Calculated properties

Within SevenNet-l3i5 (machine-learned potential), Co6TaHf2Sc3 (Cmmm, #65) (remark: without LO-TO splitting) is found to have a highest zone-center phonon frequency of 235 cm-1.